Calculated properties

We ran PET-MAD-S 1.6 (machine-learned potential) on Pb3PtS8 (R-3m) and found that its lowest zone-center optical phonon frequency (negative if imaginary) is 45.93 cm^-1. We ran SCAN on spinel cadmium chromite (Fd-3m, #227) (opposite spins on successive (001) layers) and found that its net magnetization is 0.00 Bohr magnetons per atom. We ran PBEsol on rhombohedral TiTaC2 (R-3m, #166) (+2% [0001] uniaxial strain) and found that its mean atomic volume is 10.6 Å3/atom. We ran PBE+U on orthorhombic CaMnBO4 (Ccc2, #37) and found that its unit-cell edge length a is 8.234 Å, its unit-cell parameter b is 16.16 Å and its lattice constant c is 5.905 Å. When TaNb3S8 (P3m1) is calculated with GFN1-xTB (tight binding), the electronic density of states near the Fermi level (within about 0.4 eV) is 0.910 states/eV per atom. When rhombohedral ordered In0.4Ga0.6N (R3m, #160) is calculated with LDA, the E_form is -0.49 eV/atom. When rhombohedral GeSb2S4 (R3m, #160) is calculated with r2SCAN+rVV10 (remark: without LO-TO splitting), the highest optical phonon frequency at Γ is 296 cm^-1. When tetragonal Ag4CuNiSn2 (P-4m2, #115) is calculated with PET-OMat-S (machine-learned potential), the mean atomic volume is 17.4 Å3/atom. When tetragonal Ba2NbZrO6 (P4/mmm, #123) is calculated with PBE, the calculated VBM–CBM gap is 0.00 eV. When monoclinic ordered WS1.75Se0.25 (Pm, #6) (ε_biax = -2.4% in the (001) plane) is calculated with GW (G0W0@PBE), the calculated lowest direct band-gap energy E_dir is 1.614 eV. We ran PBE on monoclinic TaNb2N3 (C2/m, #12) and found that its electronic density of states near the Fermi level (within about 0.4 eV) is 0.380 states/eV per atom. When orthorhombic ordered Sn0.5Si0.5O2 (Cmmm, #65) (-1% [001] uniaxial strain) is calculated with PBE, the largest O–ligand distance in the first coordination shell is 2.298 Å and the average Poisson strain is 0.316 %. We ran PBEsol on trigonal TaV2MoCN3 (P3m1, #156) (ε_biax = -1.2% in the (0001) plane) (remark: doubtful: it includes the strain energy of another functional's geometry) and found that its E(ε) − E(0) is -2.293 meV/atom. We ran MACE-MPA-0 (machine-learned potential) on monoclinic CoNi2Cu3Sn2 (Pm, #6) (remark: without LO-TO splitting) and found that its highest optical phonon frequency at Γ is 217 cm^-1. We ran PBEsol on tetragonal W5Co2MnNi2 (P4/mmm, #123) and found that its ρ is 15.45 g/cm^3, its average nearest-neighbour interatomic distance is 2.573 Å, its unit-cell edge length a is 3.139 Å, its lattice constant c is 13.20 Å and its average distance from the W site to its 14 nearest neighbors is 2.750 Å. When orthorhombic AsNbO4 (Cmmm, #65) is calculated with LDA (remark: doubtful: it includes the strain energy of another functional's geometry), the E_form is -2.21 eV/atom.